Calculated properties

1. ZrAtBr3 (No. 9): r2SCAN+rVV10 nearest neighbours (Zr–Br) 2.49 Å, nearest neighbours (Zr–At) 2.79 Å